r²SCAN predicts that CuSn4 [P4/mmm] has a width of hyperbolic range of 0.00 eV and a mean interband ε2 from 800 to 2500 nm of 48. r²SCAN gives In3Sn [I4/mmm] a width of hyperbolic range of 0.00 eV and a mean interband ε2 from 800 to 2500 nm of 44. r²SCAN predicts that YCuAsO [P4/nmm] has a width of hyperbolic range of 0.66 eV and a mean interband ε2 from 800 to 2500 nm of 7.6. r²SCAN predicts that BaAl5 [P6/mmm] has a width of hyperbolic range of 0.00 eV and a mean interband ε2 from 800 to 2500 nm of 47. r²SCAN predicts that LaMnNi3Al [P-6m2] has a width of hyperbolic range of 0.00 eV and a mean interband ε2 from 800 to 2500 nm of 39. r²SCAN gives La4AgZn3 [P4/mmm] a width of hyperbolic range of 0.00 eV and a mean interband ε2 from 800 to 2500 nm of 35. r²SCAN gives LaY3B24 [Pmmm] a width of hyperbolic range of 0.00 eV and a mean interband ε2 from 800 to 2500 nm of 2.9. r²SCAN gives MgIn2Ge [P4/mmm] a width of hyperbolic range of 0.00 eV and a mean interband ε2 from 800 to 2500 nm of 53. r2SCAN+rVV10 predicts that Ni2IrTe6 [P-31m] has a width of hyperbolic range of 0.00 eV and a mean interband ε2 from 800 to 2500 nm of 31. r²SCAN predicts that Ca3Pd4Sn4 [Immm] has a width of hyperbolic range of 0.00 eV and a mean interband ε2 from 800 to 2500 nm of 32. r²SCAN gives La3In2Ge [P-3m1] a width of hyperbolic range of 0.00 eV and a mean interband ε2 from 800 to 2500 nm of 40. r²SCAN gives Ca4Au3Al [Pmm2] a width of hyperbolic range of 0.00 eV and a mean interband ε2 from 800 to 2500 nm of 32. r²SCAN gives ScHfZrRh [P4mm] a width of hyperbolic range of 0.00 eV and a mean interband ε2 from 800 to 2500 nm of 40. r²SCAN gives Y2Cu2Ga [Immm] a width of hyperbolic range of 0.00 eV and a mean interband ε2 from 800 to 2500 nm of 37. r²SCAN predicts that HfTa8Nb2 [C2/m] has a width of hyperbolic range of 0.00 eV and a mean interband ε2 from 800 to 2500 nm of 28. r²SCAN predicts that CaPd2Ge2 [P4/nmm] has a width of hyperbolic range of 0.00 eV and a mean interband ε2 from 800 to 2500 nm of 40. r²SCAN predicts that CaZnAl [R-3m] has a width of hyperbolic range of 0.00 eV and a mean interband ε2 from 800 to 2500 nm of 55. r²SCAN predicts that YNiPd2Ga4 [R-3m] has a width of hyperbolic range of 0.00 eV and a mean interband ε2 from 800 to 2500 nm of 32. r²SCAN predicts that BaCuZn3 [Cmcm] has a width of hyperbolic range of 0.00 eV and a mean interband ε2 from 800 to 2500 nm of 48. r²SCAN predicts that LuFe4B [P6/mmm] has a width of hyperbolic range of 0.00 eV and a mean interband ε2 from 800 to 2500 nm of 39. r²SCAN predicts that Ni6ZnP [R-3m] has a width of hyperbolic range of 0.00 eV and a mean interband ε2 from 800 to 2500 nm of 42. r²SCAN predicts that SrYZn2 [P4/mmm] has a width of hyperbolic range of 0.00 eV and a mean interband ε2 from 800 to 2500 nm of 27. r²SCAN predicts that Y2Cu3 [Cmcm] has a width of hyperbolic range of 0.00 eV and a mean interband ε2 from 800 to 2500 nm of 52. r²SCAN predicts that Sc3TeS [P2_1/m] has a width of hyperbolic range of 0.00 eV and a mean interband ε2 from 800 to 2500 nm of 26. r²SCAN predicts that Sr2Al3Si [R-3m] has a width of hyperbolic range of 0.00 eV and a mean interband ε2 from 800 to 2500 nm of 38. r²SCAN predicts that Au7In2SnSb2 [C2/m] has a width of hyperbolic range of 0.00 eV and a mean interband ε2 from 800 to 2500 nm of 53. r²SCAN predicts that V2PdN [R3m] has a width of hyperbolic range of 0.00 eV and a mean interband ε2 from 800 to 2500 nm of 55. r²SCAN gives Y2In3Sn [Pmm2] a width of hyperbolic range of 0.00 eV and a mean interband ε2 from 800 to 2500 nm of 52. r²SCAN predicts that YBi2TaO8 [Cmmm] has a width of hyperbolic range of 0.67 eV and a mean interband ε2 from 800 to 2500 nm of 3.7. r²SCAN predicts that Ni7Ga2Ge2 [P-6m2] has a width of hyperbolic range of 0.00 eV and a mean interband ε2 from 800 to 2500 nm of 37. r²SCAN predicts that Sr3Cu4Ga4 [Immm] has a width of hyperbolic range of 0.00 eV and a mean interband ε2 from 800 to 2500 nm of 37. r2SCAN+rVV10 gives ScHfTe4 [P2/m] a width of hyperbolic range of 0.00 eV and a mean interband ε2 from 800 to 2500 nm of 8.3.